Calculated properties

LAK on r2SCAN geometries predicts that an H atom (of a hydroxyl; nearest O at 1.006 and 1.57 Å; its O has Ga at 1.87 Å (which has 4 O), In at 2.16 Å (5 O)) at interstitial H (charge +1; as a hydroxyl; nearest metals Ga at 2.5 Å, Zn at 2.6 Å, Ga at 2.7 Å, In at 2.7 Å and In at 2.8 Å) in a-In–Ga–Zn–O with cation ratio In:Ga:Zn = 1:1:2 (remark: such values missed their lab check, which had only other elements; a learned potential made the glass; includes a lasting rearrangement of the glass) has a NQCC C_Q for ²H of 0.169 MHz and a η (EFG) of 0.09.
LAK on r2SCAN geometries gives an H atom (neighbours Zn at 1.78 Å (which has 3 O), In at 1.87 Å (5 O); nearest O at 2.52 and 2.56 Å) at interstitial H (charge -1; as H on metal; nearest metals Zn at 1.8 Å, In at 1.9 Å, Ga at 2.9 Å, Zn at 2.9 Å and In at 3.1 Å) in a-In–Ga–Zn–O with cation ratio In:Ga:Zn = 1:4:1 (remark: such values missed their lab check, which had only other elements; a learned potential made the glass; usually not the lowest form at this charge; the sign means little, as η is near 1) a NQCC C_Q for ²H of 0.038 MHz and a η (EFG) of 0.89.